Computed values

| Formula | Symmetry | Case | Functional | Remark | Result |
|---|---|---|---|---|---|
| N diffusion into the Al/Ru-terminated RuAl(110) surface | - | 1.3 × 10¹⁴ N atoms/cm², migration from the most favorable site no deeper than 2.15 Å to the most favorable one 2.15–4.3 Å deep | r²SCAN+rVV10 on rescaled rev-vdW-DF2 geometries | not checked against measurements; the slab may have a lower magnetic state | overall classical barrier height (ZPE excluded) 1.54 eV |
| quartz (SiO2) | P3221 | Mg atom occupying a Si lattice site complexed with a Sn atom occupying a Si lattice site, charge -1, spin 1/2, about C1 symmetry, nucleus: O with 1 Si at 1.60 Å and 1 Mg at 1.91 Å, 2.31 Å from the atom with the most spin | PBEsol on HSE06 geometries | HSE06, which gave the structure, may spread the hole too far | isotropic hyperfine interaction with the oxygen-17 nucleus -46.5 MHz; anisotropic part b of the ¹⁷O hyperfine interaction (A∥ = a_iso + 2b) -56.5 MHz; CQ(¹⁷O) -5.01 MHz; local spin population from Voronoi analysis 0.365 electrons |
| HfO2:Sc (Pca2₁, 12.5% cation-site substitution, 3.12% of O sites vacant for charge balance) | - | in-plane lattice fixed to the polar phase's (001) plane at -2% biaxial strain, most stable orientation of this phase, one Hf28Sc4O62 special quasirandom structure | LDA | not checked against measurements | total energy relative to the ferroelectric orthorhombic (Pca2_1) film -24.8 meV per formula unit |
| aqueous reaction H2O2 + H4O4Si2 (SMILES O[Si]1(O)O[SiH2]O1) → Si(OH)2(OOH)(OSiH2OH) | - | undissociated solutes at 1 mol L⁻¹ in pure water, no explicit solvent molecules | PBE0-D3(BJ)/SMD//B3LYP-D4 | checked against only a few measurements | Gibbs free energy of reaction at 25 °C -53.8 kJ mol⁻¹ |
| wurtzite AlN | P63mc | Al self-interstitial, overall spin moment 1 μB when the defect charge is 0, 0 μB when it is -1, metastable arrangement when it is 0 | DD-r²SCAN | - | total mass-weighted distortion ΔQ (0/-1) 4.82 amu^½ Å; maximum atomic displacement between charge states 0 and -1 0.47 Å |
| clean alpha-Al2O3 (1-102) | - | etch step *AlCl2 + HCl(g) → *AlCl2-Cl + H (on 1 Cl) (HCl splitting its H-Cl bond; once the site has reacted with 2 HCl), cell area 1.22 nm² | HSE06-D3(BJ)//r²SCAN+rVV10 | - | calculated band gap of the thin slab before the reaction step, including surface states 5.81 eV; slab HOMO energy vs. vacuum before the reaction step -7.75 eV; LUMO level of the slab before the etch step (E_vac = 0) -1.94 eV; calculated gap between the highest occupied and lowest unoccupied levels of the thin slab at the TS, including surface states 5.82 eV |
| gas-phase dissociative ionization e⁻ + SbCl2(NHtBu) → SbCl(NHtBu)⁺ + Cl + 2 e⁻ | - | - | B2GP-PLYP-D3(BJ)//ωB97X-D3(BJ) | not checked against measurements | Eth (thermochemical, 0 K) 10.14 eV |
| β-Si3N4 | P63/m | Mg on Si's site next to P on Si's site, charge 0, spin 1/2, about C1 symmetry, nucleus: Mg with 4 N at 1.92 to 2.00 Å, part of the defect, 2.0 Å from the atom with the most spin | DD-PBE0 on HSE06 geometries | the isotropic part lacks core polarization | A_iso(²⁵Mg) 2.88 MHz; ²⁵Mg axial hyperfine parameter b (A∥ = a + 2b) -0.18 MHz |
| 4H-SiC | P63mc | Sc atom occupying a Si lattice site complexed with a vanadium atom occupying a Si lattice site, kk configuration on Si sites, total magnetic moment 1 μ_B for q = -1 and 2 μ_B for q = -2 | r²SCAN + one-dimensional multiphonon theory with HSE06 coupling | the pair isn't bound at some charges; such values missed their lab check badly, and real capture can be far faster | direct NMP electron capture cross section, 300 K, charge state -1 1.9e-18 cm² |
| NiAl | Pm-3m | kink in the step along [1-11] on the (110) surface, unreconstructed, from the vicinal (10 7 -2) surface with kinks 11.6 Å apart and terraces 8.5 Å wide, the sort of kink that has 0.5 more Al atoms than the crystal and its terraces would have, mean over the Ni atoms with 10 neighbours within 2.98 Å | PBEsol | - | displacement u⊥ from the bulk lattice site (normal to the vicinal plane, positive outwards) -0.12 Å; average change from bulk in the lengths of bonds to neighboring atoms -1.9 %; centre of gravity of the occupied d states referenced to the Fermi energy -2.00 eV |
| a shorted capacitor of polar (Pca21) HfO2 (001) between W(110) electrodes | - | 8 cation planes thick, bcc W strained to fit the film, abrupt single-domain model, polarization counted from cubic fluorite | PBEsol with a finer k-mesh on r²SCAN+rVV10 geometries | the same calculation in r2SCAN+rVV10 missed its lab check; includes any change in the interface's bonding | n-type Schottky barrier for P away from the electrode relative to P toward it -0.46 eV |
| Ta-site Zn in amorphous Cu50Ta50 | - | average over sites | PBEsol on r²SCAN geometries | not checked against measurements; a learned potential made the glass; only 2 sites gave a value; sites were chosen for an easy hop of the host's atom | energy gained on bringing a Ta vacancy from far away to a neighbouring site -0.04 eV; migration barrier into a neighboring Ta vacancy 0.20 eV |
| zircon-type HfSiO4 | - | Si antisite on the Hf site complexed with an O-site vacancy, charge +1, spin 1/2, about Cs symmetry, nucleus: Si with 3 O at 1.62 to 1.63 Å, with the most spin | HSE06 | this charge is never the stable one; the isotropic part lacks core polarization | weakest principal silicon-29 hyperfine coupling -668 MHz; median-magnitude eigenvalue of A(²⁹Si) -669 MHz; largest-magnitude principal value of the ²⁹Si hyperfine tensor -816 MHz |
| vanadium aluminum carbide V2AlC | P63/mmc | vacancy-mediated migration of Re, on the Al sublattice, in a pair with one Al vacancy | r2SCAN | - | μ(Re) at the transition state 0 μB; defect relaxation volume in the saddle-point configuration -1.4 Å³; closest Re-V contact in the saddle-point configuration 2.43 Å; closest Re-Al contact in the saddle-point configuration 2.50 Å |
| gas-phase reaction SiF4(thf) → SiF4 + THF | - | thf: tetrahydrofuran | r²SCAN-D4//PBE0-D3(BJ) | not checked against measurements | bond dissociation enthalpy at 298 K 27.7 kJ mol⁻¹ |
| Mn transport along the Σ5 (001) twist grain boundary in fcc Cu | - | - | PBEsol | the same calculation in r2SCAN missed its lab check | migration energy of the Mn–vacancy pair on Cu sites along [310] 0.36 eV |